{"formula": "a Si vacancy near the interface of pseudomorphic Si0.5Ge0.5 on Si(001)", "case": "4.8 Å into the Si from interface 1, at a site bonded to 4 Si", "xc": "HSE06", "remark": "one site in one model; this method missed its lab check", "isotropic HFCC (29Si) of the atom with the largest spin population, charge state -1 [MHz]": -303.7}